Simulation summary

| crystal | case | theory | remark | minimum Cl-Sn distance between adsorbate Cl and surface Sn [angstrom] | largest change in Si–Cl bond distance upon adsorption [angstrom] |
|---|---|---|---|---|---|
| SiCl4 on the unhydroxylated, clean rutile SnO2(110) slab | not dissociated, surface concentration 0.78E14 cm-2 | r2SCAN+rVV10 | at best metastable, as a reacted form is lower in r2SCAN+rVV10 | 2.91 | -0.035 |